LDA (SIESTA, on a learned potential's structure, single-ζ) gives a Σ9(221) grain boundary in Cu with O in hole 1, in a 3-fold cell a specific resistance of 0.4322 fΩ m².

r²SCAN (our DFT code, on a learned potential's structure) predicts that a Σ5(310) grain boundary in Mo with S for its roomy atom and its tight atom taken out, in a 2-fold cell has a specific resistance of 1.037 fΩ m².

r²SCAN (CP2K, on a learned potential's structure) predicts that a Σ5(210) grain boundary in Cu with O in hole 1 and O in hole 2 and S for its tight atom has a specific resistance of 18.94 fΩ m².

r²SCAN (our DFT code, on a learned potential's structure) gives a Σ5(310) grain boundary in W with C in hole 1 and H in hole 2, in a 2-fold cell a specific resistance of 1.612 fΩ m².

LDA (CP2K, unrelaxed, minimal basis) gives a Σ17(530) grain boundary in Cu, second form, with S for its roomy atom a specific resistance of 0.4695 fΩ m².

LDA (CP2K, unrelaxed, basis: double-ζ polarised, grid ry: 600, mesh ang: 28, reach ang: 12, transmission mesh ang: 130) predicts that a Σ = 13 (510) molybdenum grain boundary with O inserted into interstice 1 has a specific resistance of 0.7825 fΩ m².

LDA (SIESTA, unrelaxed, minimal basis) predicts that a (10-11) ruthenium grain boundary modeled in a 2-fold cell and decorated with interstitial oxygen in voids 1 and 2 has a specific resistance of 0.4331 fΩ m².

r²SCAN (CP2K, on a learned potential's structure) gives a Σ5(310) grain boundary in molybdenum with carbon segregated to interstitial site 1 a specific resistance of 1.691 fΩ m².

LDA (SIESTA, on a learned potential's structure, single-ζ) predicts that a (10-13) grain boundary in Ru with C in hole 1 has a specific resistance of 0.3639 fΩ m².

LDA (CP2K, on a learned potential's structure) predicts that the Ru (10-11) grain boundary with substitutional F at the loose site has a specific resistance of 1.037 fΩ m².

r²SCAN (our DFT code, on a learned potential's structure) predicts that a Σ9(221) GB in copper with interstitial C at site 3 in a 2-fold supercell has a specific resistance of 0.3615 fΩ m².

LDA (CP2K, on a learned potential's structure) predicts that a (10-13) grain boundary in Ru with its roomy atom taken out has a specific resistance of 0.6771 fΩ m².